Calculated properties

PbCdSSe in R3m by WC → electron band mass 0.49 m_0
ordered In0.25Al0.75N in P3m1, -2.4% uniaxial strain parallel to [0001] by PET-OMat-S (machine-learned potential) → lowest zone-centre optic mode frequency (negative when imaginary) 98.66 cm⁻¹
InGa4Al3Sb8 in R3m by CHGNet 0.3.0 (machine-learned potential) → volume per atom 30.7 A^3/atom
KScSn2O6 (potassium scandium tin oxide) in Pmm2 by MACE-MPA-0 (machine-learned potential) → lowest zone-centre optic mode frequency (negative when imaginary) -75.48 cm⁻¹
HfZrTi2Ge4Si4 in C2 by DFT-PBEsol → volume per atom 15.8 A^3/atom
Cs2LiTe3 (cesium lithium telluride) in Cmcm by DFT-PBE → calculated band-gap energy 0.00 eV
HfTiN (hafnium titanium nitride) in Cmmm, +3.6% uniaxial strain parallel to [001] by DFT-PBE → volume per atom 14.3 A^3/atom
theta-aluminum(III) oxide, +2.4% uniaxial strain parallel to [001] by MACE-MPA-0 (machine-learned potential) → energy relative to the unstrained structure 4.951 meV atom⁻¹, uniaxial stress σ (positive in tension) 6.708 GPa